At the GW (G0W0@r²SCAN) level, tetragonal La2 N6 Sr1 Ta2 (I4/mmm) shows a calculated bandgap of 0.67 eV.

At the GW (G0W0@r²SCAN) level, tetragonal Ag2 Be1 Ge1 O4 (I-4) shows a calculated bandgap of 2.87 eV.

At the HSE06 level, monoclinic Br4 I3 Rb8 (C2/m) shows a calculated bandgap of 0.49 eV.

At the HSE06 level, rhombohedral O3 Sb1 Yb1 (R-3) shows a calculated bandgap of 3.27 eV.

At the HSE06 level, Sr2CeInS5 (Cmc21) shows a calculated bandgap of 2.50 eV.

According to GW (G0W0@r²SCAN), quaternary Heusler TiFeCoAl has a calculated bandgap of 0.40 eV.

According to GW (G0W0@r²SCAN), cubic Ir1 Mn1 Si1 Ti1 (F-43m) has a calculated bandgap of 0.70 eV.

At the HSE06 level, rhombohedral Ba2 Ni1 O6 Ru1 (R-3m) shows a calculated bandgap of 0.85 eV.

At the GW (G0W0@r²SCAN) level, tetragonal Ca1 Cu2 O4 (I4_1/a) shows a calculated bandgap of 1.74 eV.

At the GW (G0W0@r²SCAN) level, cubic H4 Mg1 Ni1 Sr1 (P2_13) shows a calculated bandgap of 2.98 eV.

In experiments on CuFeO2 (R-3m), the band gap is 1.5 eV (delafossite, indirect, approximate). At the HSE06+D3 level, delafossite copper(I) ferrite shows a calculated bandgap of 1.82 eV.

According to HSE06, monoclinic Cu3 F8 Na1 (C2/m) has a calculated bandgap of 1.92 eV.